According to HSE06//r2SCAN+rVV10, the removal of one surface atom as SiI2(g) on partially I-substituted Si(100)-(2×1):H (one H per dimer atom, 5.1 H nm⁻² exchanged for I) (1.18 nm² cell) (remark: not checked against measurements; an upper bound) has a removal energy (at the easiest site found, with any ligands taken from the surface) of 5.21 eV.